Calculated properties

Formula, System, Functional, Remark, Result
α-cristobalite SiO2(101) with 4.9 single silanols per nm², "band of the O-H stretch of weakly hydrogen-bonded OH bonded to Si (the higher in wavenumber of 2 such; 2 modes per cell) at the reacting site before the step O-SiMe3* + AlMe3 → O-AlMe2* + SiMe4 (earlier: SiMe3(NMe2) binds at O-H and loses NMe2 as HNMe2), 1.6 nm² cell", PBEsol, "not checked against measurements; rough, from few k-points", "infrared intensity per cell, sum of the two in-plane polarizations 880 km/mol"
"β-Si3N4(0001) (NH2: 6.0 nm⁻², NH: 6.0 nm⁻²)", "band of the scissor of NH2 bonded to Hf (one mode per cell) at the reacting site before the step N-Hf(NH2)(NEtMe)2* + NH3 → N-Hf(NH2)2(NEtMe)* + HNEtMe (earlier: Hf(NEtMe)4 binds at N-H and loses NEtMe as HNEtMe, then NH3 replaces the grafted group's NEtMe with NH2, releasing HNEtMe), cell covering 1.5 square nanometres", PBEsol, "not checked against measurements; rough, from few k-points", "infrared intensity per cell, sum of the two in-plane polarizations 25 km/mol"
"bare Si(100), with buckled dimers (p(2×2))", "band of the rock of CH2 bonded to C and N (mixed with the rock of CH3 bonded to C; 4 modes per cell) at the reacting site after the step Hf(NEtMe)4 → Hf(NEtMe)3* + NEtMe*, 1.2 nm² cell", r2SCAN+rVV10, not checked against measurements; the product may have lower forms, I_IR per cell (E ⊥ surface) 2.4 km/mol